Simulation summary

Crystal; System; Theory; Remark; Mean ICOHP of the intact back bonds to C before the modification (surface C bonded to 1 Cl of the added atoms) [eV]; Mean ICOHP of the intact back bonds to C after the modification (surface C bonded to 1 Cl of the added atoms) [eV]
diamond(111), with one H on each top C atom, after replacing 4.6 H per nm² by Cl; 0.88 nm² cell; r2SCAN+rVV10; from a provisional projection; -10.78; -10.88